Crystal & Symmetry & Theory & Result \\
\hline
PbPdNd2 & P21/c & PET-OMat, harmonic, on a structure that the potential relaxed and DFT didn't & lowest Γ-point optical phonon frequency from a machine-learned potential (negative if imaginary) 26 cm^-1; MLIP highest zone-center phonon frequency without the non-analytical correction 141 cm^-1; lowest phonon frequency at cell-doubling wavevectors from a machine-learning potential (negative if imaginary) 13 cm^-1; most negative phonon frequency (MLIP, 0 if no imaginary modes) 0 cm^-1; phonon ω_max (MLIP) 141 cm^-1; MLIP-predicted mean phonon wavenumber 81 cm^-1 \\
BiNi2Fe & Pmna & PET-OMat, harmonic, on a structure that the potential relaxed and DFT didn't & lowest Γ-point optical phonon frequency from a machine-learned potential (negative if imaginary) -2 cm^-1; MLIP highest zone-center phonon frequency without the non-analytical correction 307 cm^-1; lowest phonon frequency at cell-doubling wavevectors from a machine-learning potential (negative if imaginary) -2 cm^-1; phonon ω_max (MLIP) 307 cm^-1 \\
ScCo2Sr2N3 & Cmc21 & PET-OMat, harmonic, on a structure that the potential relaxed and DFT didn't & lowest Γ-point optical phonon frequency from a machine-learned potential (negative if imaginary) 9 cm^-1; MLIP highest zone-center phonon frequency without the non-analytical correction 881 cm^-1; lowest phonon frequency at cell-doubling wavevectors from a machine-learning potential (negative if imaginary) 4 cm^-1; most negative phonon frequency (MLIP, 0 if no imaginary modes) 0 cm^-1; phonon ω_max (MLIP) 898 cm^-1; MLIP-predicted mean phonon wavenumber 302 cm^-1 \\
CuLaBa3As4 & Pm & PET-MAD, harmonic, on a structure that the potential relaxed and DFT didn't & lowest Γ-point optical phonon frequency from a machine-learned potential (negative if imaginary) -35 cm^-1; MLIP highest zone-center phonon frequency without the non-analytical correction 255 cm^-1; lowest phonon frequency at cell-doubling wavevectors from a machine-learning potential (negative if imaginary) -35 cm^-1; most negative phonon frequency (MLIP, 0 if no imaginary modes) -35 cm^-1; phonon ω_max (MLIP) 257 cm^-1 \\
Cu2NiW & P-3 & a learned potential, harmonic, on a structure that the potential relaxed and DFT didn't & lowest Γ-point optical phonon frequency from a machine-learned potential (negative if imaginary) 12 cm^-1; MLIP highest zone-center phonon frequency without the non-analytical correction 337 cm^-1; lowest phonon frequency at cell-doubling wavevectors from a machine-learning potential (negative if imaginary) 5 cm^-1; most negative phonon frequency (MLIP, 0 if no imaginary modes) 0 cm^-1; phonon ω_max (MLIP) 337 cm^-1; MLIP-predicted mean phonon wavenumber 174 cm^-1 \\
YGe3N5 & P21/c & PET-MAD, harmonic, on a structure that the potential relaxed and DFT didn't & lowest Γ-point optical phonon frequency from a machine-learned potential (negative if imaginary) 79 cm^-1; MLIP highest zone-center phonon frequency without the non-analytical correction 932 cm^-1; lowest phonon frequency at cell-doubling wavevectors from a machine-learning potential (negative if imaginary) 25 cm^-1; most negative phonon frequency (MLIP, 0 if no imaginary modes) 0 cm^-1; phonon ω_max (MLIP) 943 cm^-1; MLIP-predicted mean phonon wavenumber 430 cm^-1 \\
Ga2La2BaAs4 & Pc & PET-MAD, harmonic, on a structure that the potential relaxed and DFT didn't & lowest Γ-point optical phonon frequency from a machine-learned potential (negative if imaginary) 18 cm^-1; MLIP highest zone-center phonon frequency without the non-analytical correction 271 cm^-1; lowest phonon frequency at cell-doubling wavevectors from a machine-learning potential (negative if imaginary) 9 cm^-1; most negative phonon frequency (MLIP, 0 if no imaginary modes) 0 cm^-1; phonon ω_max (MLIP) 271 cm^-1; MLIP-predicted mean phonon wavenumber 128 cm^-1 \\
La2Ca3N4 & C2/m & PET-OMat, harmonic, on a structure that the potential relaxed and DFT didn't & lowest Γ-point optical phonon frequency from a machine-learned potential (negative if imaginary) 87 cm^-1; MLIP highest zone-center phonon frequency without the non-analytical correction 494 cm^-1; lowest phonon frequency at cell-doubling wavevectors from a machine-learning potential (negative if imaginary) 46 cm^-1; most negative phonon frequency (MLIP, 0 if no imaginary modes) 0 cm^-1; phonon ω_max (MLIP) 547 cm^-1; MLIP-predicted mean phonon wavenumber 237 cm^-1 \\
IrMg2O4 & C2/m & PET-OMat, harmonic, on a structure that the potential relaxed and DFT didn't & lowest Γ-point optical phonon frequency from a machine-learned potential (negative if imaginary) 21 cm^-1; MLIP highest zone-center phonon frequency without the non-analytical correction 743 cm^-1; lowest phonon frequency at cell-doubling wavevectors from a machine-learning potential (negative if imaginary) 8 cm^-1; most negative phonon frequency (MLIP, 0 if no imaginary modes) 0 cm^-1; phonon ω_max (MLIP) 743 cm^-1; MLIP-predicted mean phonon wavenumber 383 cm^-1 \\
SnGeO4 & P2/c & PET-MAD, harmonic, on a structure that the potential relaxed and DFT didn't & lowest Γ-point optical phonon frequency from a machine-learned potential (negative if imaginary) 155 cm^-1; MLIP highest zone-center phonon frequency without the non-analytical correction 785 cm^-1; lowest phonon frequency at cell-doubling wavevectors from a machine-learning potential (negative if imaginary) 96 cm^-1; most negative phonon frequency (MLIP, 0 if no imaginary modes) 0 cm^-1; phonon ω_max (MLIP) 799 cm^-1; MLIP-predicted mean phonon wavenumber 416 cm^-1 \\
Rh2Nb2B3 & P63/mmc & PET-MAD, harmonic, on a structure that the potential relaxed and DFT didn't & lowest Γ-point optical phonon frequency from a machine-learned potential (negative if imaginary) 117 cm^-1; MLIP highest zone-center phonon frequency without the non-analytical correction 872 cm^-1; lowest phonon frequency at cell-doubling wavevectors from a machine-learning potential (negative if imaginary) 62 cm^-1; most negative phonon frequency (MLIP, 0 if no imaginary modes) 0 cm^-1; phonon ω_max (MLIP) 872 cm^-1; MLIP-predicted mean phonon wavenumber 356 cm^-1 \\
ZnSnSiO5 & P-1 & PET-MAD, harmonic, on a structure that the potential relaxed and DFT didn't & lowest Γ-point optical phonon frequency from a machine-learned potential (negative if imaginary) 91 cm^-1; MLIP highest zone-center phonon frequency without the non-analytical correction 1014 cm^-1; lowest phonon frequency at cell-doubling wavevectors from a machine-learning potential (negative if imaginary) 61 cm^-1; most negative phonon frequency (MLIP, 0 if no imaginary modes) 0 cm^-1; phonon ω_max (MLIP) 1070 cm^-1; MLIP-predicted mean phonon wavenumber 428 cm^-1 \\